DFT results

CaHfZrN3 (C2/m) by PBEsol -> rigidity modulus 160 GPa, elastic modulus 383 GPa